Crystal, Space group, Case, expt., Method, Electron affinity χ [eV]
beta-manganese(II) pyrovanadate, #12, "(010) slab, top layer Mn, then 2 O, from the bulk band edges", "Mn2V2O7 (phase not stated): electron affinity 3.9 eV (intrinsically n-doped film, UPS and optical gap)", r2SCAN+U, 4.43
RbSbF6, R-3, "(10-11) surface, ending in half a plane of Rb over F, from the bulk band edges", -, r²SCAN, 2.17
Yb2(C2O4)(HPO3)2·4H2O, #2, "(010) slab, top layer H, then O, O, H, H and P, from the bulk band edges", -, r²SCAN, 6.39
GaAl2As3, #9, "(33-1) slab, top layer GaAl2As3, then GaAl2As3, from the bulk band edges", -, HSE, 3.57